Simulation summary

pair of neutral Cd and Lu atoms in vacuum, state: lowest found, energy reference: free atoms
functional: scalar-relativistic MP2
remark: not checked against measurements
V(r = 1.5 Å): 30.34 eV
V(r = 1.6 Å): 20.76 eV
V(r = 1.8 Å): 10.07 eV
V(r = 2 Å): 4.963 eV
V(r = 2.2 Å): 2.285 eV
V(r = 2.4 Å): 0.894 eV

pair of neutral Ru and La atoms in vacuum, state: lowest found, energy reference: free atoms
functional: scalar-relativistic MP2
remark: not checked against measurements; far from CCSD(T), as second order isn't enough
V(r = 1.5 Å): 13.79 eV
V(r = 1.6 Å): 4.232 eV

an isolated pair of neutral K and Ge atoms, lowest electronic state found, relative to the separate atoms
functional: scalar-relativistic Hartree-Fock
remark: not checked against measurements
V(r = 0.5 Å): 1160.9 eV
V(r = 0.6 Å): 629.2 eV
V(r = 0.7 Å): 373.7 eV
V(r = 0.8 Å): 239.7 eV
V(r = 0.9 Å): 161.1 eV
V(r = 1 Å): 109.7 eV

pair of neutral Ne and Fe atoms in vacuum, state: lowest found, energy reference: free atoms
functional: scalar-relativistic CCSD(T)
remark: not checked against measurements
V(r = 0.15 Å): 9015.9 eV
V(r = 0.2 Å): 5120.6 eV
V(r = 0.25 Å): 3197.6 eV
V(r = 0.3 Å): 2152.4 eV
V(r = 0.35 Å): 1500.2 eV
V(r = 0.4 Å): 1030.2 eV